Computed values

the first intermediate in the aqueous cleavage of the Si-N bond of Si(NHSiH3)(OSiH3)(OH)-NHSiH3 (a cluster model of silicon oxynitride) by water (helped by H3PO4), 3 further explicit waters, etchant at 1 mol/L, associative path; at this point: adduct
functional: ωB97M-V/SMD//B3LYP-D4
Si-N Wiberg bond order (bond to the leaving group): 0.42
IAO-derived charge of the silicon center: 1.80 e
IAO atomic charge on the departing N atom: -0.93 e

the second transition state in the aqueous cleavage of the Si-N bond of Si(NH2)2(OH)-NHSiH3 (a cluster model of silicon nitride) by acid hydrolysis with H3O⁺, 3 further explicit waters, etchant at 1 mol/L, associative path; at this point: 3 H transfers
functional: ωB97M-V/SMD//B3LYP-D4
Si-N Wiberg bond order (bond to the leaving group): 0.75
IAO-derived charge of the silicon center: 1.77 e
IAO atomic charge on the departing N atom: -1.18 e

third transition state in the aqueous cleavage of the Si-N bond of SiF2-NH in the ring SiF2NH(SiH2NH)2 (a cluster model of silicon nitride) by F⁻, 3 further explicit waters, etchant at 1 mol/L, associative path; at this point: Si-F forms
functional: ωB97M-V/SMD//B3LYP-D4
Si-N Wiberg bond order (bond to the leaving group): 0.45
IAO-derived charge of the silicon center: 1.87 e
IAO atomic charge on the departing N atom: -0.94 e
Wiberg bond order (WBO) of the forming silicon–fluorine bond: 0.15

third transition state in the aqueous cleavage of the Si-N bond of Si(OPO(OH)2)(OH)2-NHSiH3 (a cluster model of nitride in phosphoric acid) by water, 3 further explicit waters, in pure water, associative path; at this point: Si-N breaks
functional: ωB97M-V/SMD//B3LYP-D4
Si-N Wiberg bond order (bond to the leaving group): 0.16
IAO-derived charge of the silicon center: 1.91 e
IAO atomic charge on the departing N atom: -0.99 e

intermediate in the aqueous cleavage of the Si-N bond of Si(OH)3-N(SiH3)2 (a cluster model of silicon nitride) by OH⁻ with N(CH3)4⁺, 3 further explicit waters, etchant at 1 mol/L, its parts already together, associative path; at this point: adduct
functional: ωB97M-V/SMD//B3LYP-D4
Si-N Wiberg bond order (bond to the leaving group): 0.66
IAO-derived charge of the silicon center: 1.82 e
IAO atomic charge on the departing N atom: -1.33 e

the third intermediate in the aqueous cleavage of the Si-N bond of Si(OH)2F-NHSiH3 (a cluster model of silicon nitride) by water, 3 further explicit waters, in pure water, associative path; at this point: adduct
functional: ωB97M-V/SMD//B3LYP-D4
Si-N Wiberg bond order (bond to the leaving group): 0.42
IAO-derived charge of the silicon center: 1.91 e
IAO atomic charge on the departing N atom: -0.94 e

first transition state in the aqueous cleavage of the Si-N bond of Si(NHSiH3)(OSiH3)(OH)-NHSiH3 (a cluster model of silicon oxynitride) by HF with H3O⁺, 3 further explicit waters, etchant at 1 mol/L, its parts already together, associative path; at this point: Si-F forms and H transfer
functional: ωB97M-V/SMD//B3LYP-D4
Si-N Wiberg bond order (bond to the leaving group): 0.53
IAO-derived charge of the silicon center: 1.85 e
IAO atomic charge on the departing N atom: -0.94 e
Wiberg bond order (WBO) of the forming silicon–fluorine bond: 0.09

first saddle point on the pathway for aqueous-phase Si–N cleavage by HCl in a Si(OH)₃–NHSiH₃ cluster representing silicon nitride, 3 further explicit waters, etchant at 1 mol/L, its parts already together, associative path; at this point: Si-Cl forms
functional: ωB97M-V/SMD//B3LYP-D4
Si-N Wiberg bond order (bond to the leaving group): 0.55
IAO-derived charge of the silicon center: 1.85 e
IAO atomic charge on the departing N atom: -0.95 e
Wiberg bond order (WBO) of the forming silicon–chlorine bond: 0.24

fifth intermediate in the aqueous cleavage of the Si-N bond of Si(NH2)3-NHSiH3 (a cluster model of silicon nitride) by HF with H3O⁺, 3 further explicit waters, etchant at 1 mol/L, its parts already together, associative path; at this point: adduct
functional: ωB97M-V/SMD//B3LYP-D4
Si-N Wiberg bond order (bond to the leaving group): 0.43
IAO-derived charge of the silicon center: 1.77 e
IAO atomic charge on the departing N atom: -0.92 e

the sixth transition state in the aqueous cleavage of the Si-N bond of SiF3-N(SiH3)2 (a cluster model of silicon nitride) by water (helped by HF), 3 further explicit waters, etchant at 1 mol/L, associative path; at this point: Si-N breaks
functional: ωB97M-V/SMD//B3LYP-D4
Si-N Wiberg bond order (bond to the leaving group): 0.25
IAO-derived charge of the silicon center: 2.04 e
IAO atomic charge on the departing N atom: -1.13 e

TS3 for Si–N cleavage in SiF₃-NHSiH₃ (Si3N4 cluster model) by NH₃ in water, 3 further explicit waters, etchant at 1 mol/L, associative path; at this point: Si-N forms
functional: ωB97M-V/SMD//B3LYP-D4
Si-N Wiberg bond order (bond to the leaving group): 0.50
IAO-derived charge of the silicon center: 1.98 e
IAO atomic charge on the departing N atom: -0.96 e
Wiberg bond order (WBO) of the forming silicon–nitrogen bond: 0.07

second transition state in the aqueous cleavage of the Si-N bond of Si(NHSiH3)3-NH2 (a cluster model of silicon nitride) by F⁻ with NH4⁺, 3 further explicit waters, etchant at 1 mol/L, its parts already together, associative path; at this point: Si-N breaks
functional: ωB97M-V/SMD//B3LYP-D4
Si-N Wiberg bond order (bond to the leaving group): 0.11
IAO-derived charge of the silicon center: 1.81 e
IAO atomic charge on the departing N atom: -0.84 e

first transition state (TS1) for breaking the Si-N bond of the Si3N4 model cluster Si(NH₂)₃-NHSiH₃ with NH₂O⁻(aq), 3 further explicit waters, etchant at 1 mol/L, associative path; at this point: Si-O forms
functional: ωB97M-V/SMD//B3LYP-D4
Si-N Wiberg bond order (bond to the leaving group): 0.72
IAO-derived charge of the silicon center: 1.72 e
IAO atomic charge on the departing N atom: -1.19 e
Wiberg bond order (WBO) of the forming silicon–oxygen bond: 0.12

first transition state in the aqueous cleavage of the Si-N bond of Si(OSiH3)2(OH)-NHSiH3 (a cluster model of silicon oxynitride) by OH⁻, 3 further explicit waters, etchant at 1 mol/L, associative path; at this point: Si-O forms and H transfer
functional: ωB97M-V/SMD//B3LYP-D4
Si-N Wiberg bond order (bond to the leaving group): 0.77
IAO-derived charge of the silicon center: 1.85 e
IAO atomic charge on the departing N atom: -1.19 e
Wiberg bond order (WBO) of the forming silicon–oxygen bond: 0.15

the fourth intermediate in the aqueous cleavage of the Si-N bond of Si(NH2)F2-N(SiH3)2 (a cluster model of silicon nitride) by H3PO4, 3 further explicit waters, etchant at 1 mol/L, associative path; at this point: adduct
functional: ωB97M-V/SMD//B3LYP-D4
Si-N Wiberg bond order (bond to the leaving group): 0.47
IAO-derived charge of the silicon center: 1.87 e
IAO atomic charge on the departing N atom: -1.10 e

fifth transition state in the aqueous cleavage of the Si-N bond of Si(NH2)3-NHSiH3 (a cluster model of silicon nitride) by HF with H3O⁺, 3 further explicit waters, etchant at 1 mol/L, its parts already together, associative path; at this point: H transfer
functional: ωB97M-V/SMD//B3LYP-D4
Si-N Wiberg bond order (bond to the leaving group): 0.47
IAO-derived charge of the silicon center: 1.78 e
IAO atomic charge on the departing N atom: -0.94 e

the third intermediate in the aqueous cleavage of the Si-N bond of Si(NHSiH3)(OH)2-NHSiH3 (a cluster model of silicon nitride) by water (helped by H3PO4), 3 further explicit waters, etchant at 1 mol/L, associative path; at this point: adduct
functional: ωB97M-V/SMD//B3LYP-D4
Si-N Wiberg bond order (bond to the leaving group): 0.42
IAO-derived charge of the silicon center: 1.82 e
IAO atomic charge on the departing N atom: -0.93 e

the second transition state in the aqueous cleavage of the Si-N bond of SiF-NH at a corner of the cage Si4(NH)6, whose other corners bear H (a cluster model of silicon nitride) by OH⁻, 3 further explicit waters, etchant at 1 mol/L, associative path; at this point: H transfer
functional: ωB97M-V/SMD//B3LYP-D4
Si-N Wiberg bond order (bond to the leaving group): 0.50
IAO-derived charge of the silicon center: 1.78 e
IAO atomic charge on the departing N atom: -1.07 e

intermediate in the aqueous cleavage of the Si-N bond of SiF3-NHSiH3 (a cluster model of silicon nitride) by F⁻, no further explicit waters, etchant at 1 mol/L, associative path; at this point: adduct
functional: ωB97M-V/SMD//B3LYP-D4
Si-N Wiberg bond order (bond to the leaving group): 0.77
IAO-derived charge of the silicon center: 2.00 e
IAO atomic charge on the departing N atom: -1.20 e

first intermediate along the Si–N bond-breaking pathway for Si(NHSiH₃)₂(NH₂)-NHSiH₃ (SiN_x cluster model) + H₃PO₄ in water, 3 further explicit waters, etchant at 1 mol/L, associative path; at this point: adduct
functional: ωB97M-V/SMD//B3LYP-D4
Si-N Wiberg bond order (bond to the leaving group): 0.67
IAO-derived charge of the silicon center: 1.71 e
IAO atomic charge on the departing N atom: -1.15 e
Wiberg bond order of the new Si–O bond: 0.46

third transition state for Si–N bond breaking in silicon nitride wet etching by aqueous OH⁻ (cluster model Si(NH₂)(OH)₂-NHSiH₃), 3 further explicit waters, etchant at 1 mol/L, associative path; at this point: H transfer
functional: ωB97M-V/SMD//B3LYP-D4
Si-N Wiberg bond order (bond to the leaving group): 0.70
IAO-derived charge of the silicon center: 1.80 e
IAO atomic charge on the departing N atom: -1.18 e

fifth transition state in the aqueous cleavage of the Si-N bond of Si(NH2)3-N(SiH3)2 (a cluster model of silicon nitride) by water (helped by NH4⁺), 3 further explicit waters, etchant at 1 mol/L, associative path; at this point: H transfer
functional: ωB97M-V/SMD//B3LYP-D4
Si-N Wiberg bond order (bond to the leaving group): 0.50
IAO-derived charge of the silicon center: 1.72 e
IAO atomic charge on the departing N atom: -1.15 e

Si(NH₂)₃-N(CH₃)₂ in water, before any attack on the bond shown by the dash
functional: ωB97M-V/SMD//B3LYP-D4
Si-N Wiberg bond order (bond to the leaving group): 0.76
IAO-derived charge of the silicon center: 1.71 e
IAO atomic charge on the departing N atom: -0.70 e
E_HOMO: -8.281 eV
LUMO level (possibly a diffuse orbital): 0.915 eV

the third transition state in the aqueous cleavage of the Si-N bond of Si(NH2)3-N(SiH3)2 (a cluster model of silicon nitride) by H2PO4⁻, 3 further explicit waters, etchant at 1 mol/L, associative path; at this point: Si-N breaks
functional: ωB97M-V/SMD//B3LYP-D4
Si-N Wiberg bond order (bond to the leaving group): 0.18
IAO-derived charge of the silicon center: 1.76 e
IAO atomic charge on the departing N atom: -1.16 e